DFT results

## Y3Au2Ga in P4/mmm, ε_[100] = +0.75%, uniaxial
HSE12s+SOC results
volume: 23.2 Å³/atom

## ordered In0.4Ga0.4Al0.2As in I-4m2
rev-vdW-DF2 results
volume: 26.0 Å³/atom